DFT results

Q: What does r²SCAN give for a neutral Cu_i center in Ag1 Bi2 O6 Ru1 in R3, #146 (30-atom host supercell)?
A: The maximum atomic displacement in the host lattice is 1.263 Å.

Task: estimate the r²SCAN result for Ag1 Cu3 Pd5 Y9 in Cm, #8 (far configuration) (remark: doubtful: the reference from which the result counts may be unsound).
Answer: pair interaction energy E_int (negative values indicate attraction) 0.029 eV

Task: estimate the vdW-DF2 result for ordered Hf0.75Zr0.25CoZn in Cm, #8.
Answer: calculated bandgap 0.00 eV

Q: What does r²SCAN give for a neutral Zn_i center in Cd2 Hg1 Se6 Zn3 in P3m1, #156 (relative to the pure elements, supercell of 36 atoms)?
A: The E_form is 2.15 eV.

Q: What does LDA give for Al1 Ba3 O1 in Pm-3m, #221?
A: The density of electronic states g(E) within roughly 0.4 eV on either side of the Fermi level is 0.795 states/eV per atom.

Task: estimate the r²SCAN result for Fr1 Lu1 S2(11-20) surface in R-3m, #166 (d_slab = 7.9 Å).
Answer: E_vac − E_VBM 4.30 eV

Task: estimate the PBEsol result for a neutral W-on-Zn antisite in W2Ir3Zn in P4/mmm (24-atom cell, from the pure elements) (remark: doubtful).
Answer: E_form 0.81 eV

Q: What does HISS+SOC give for Ir2 Sc3 Sn1(101) surface in P4/mmm, #123 (d_slab = 9.0 Å)?
A: The density of electronic states g(E) within roughly 0.2 eV on either side of the Fermi level is 0.321 states/eV per atom.

Task: estimate the r2SCAN+D3(BJ) result for the (10-10) surface of YSc2Pd4In in R-3m (6.7 Å film).
Answer: vacuum work function 3.40 eV

Q: What does PBEsol give for chalcopyrite cadmium silicon phosphide(110) surface (d_slab = 6.0 Å)?
A: The calculated Eg (direct) is 0.563 eV.
Experimentally, bulk CdSiP2 (chalcopyrite, I-42d) has a smallest direct gap of 2.75 eV (300 K, electroreflectance).

Task: estimate the PET-OMAD-S (machine-learned potential) result for Mg1 Mo2 Si2 in P4/mbm, #127 (remark: without LO-TO splitting).
Answer: highest phonon wavenumber at q = 0 (without LO–TO splitting) 515 cm^-1

Q: What does rVV10 give for Ca1 O6 S2 in R3, #146 (remark: doubtful: two programs disagree under rVV10)?
A: The average electron effective mass is 1.25 m_0.